Calculations on molybdenum(IV) selenide (R3m, no. 160) with MPB, on r2SCAN with the gap of HSE06 (remark: the shortest wavelength that was tried) yield a lower wavelength bound of a waveguide's anomalous-dispersion regime of 1208 nm.

With MPB, on r2SCAN with the gap of G0W0@r2SCAN, we obtain for lithium indium disulfide (R-3m, no. 166) (gap: G0W0) a lower wavelength bound of a waveguide's anomalous-dispersion regime of 626 nm.

With MPB, on r2SCAN with the gap of HSE06, we obtain for GaAlO3 (R-3, no. 148) a lower wavelength bound of a waveguide's anomalous-dispersion regime of 519 nm.

Calculations on Al2TeO6 (P-31m, no. 162) with MPB, on r2SCAN with the gap of HSE06 yield a lower wavelength bound of a waveguide's anomalous-dispersion regime of 605 nm.

Calculations on TaNb2B3O12 (I41/amd, no. 141) with MPB, on r2SCAN with the gap of HSE06 yield a lower wavelength bound of a waveguide's anomalous-dispersion regime of 547 nm.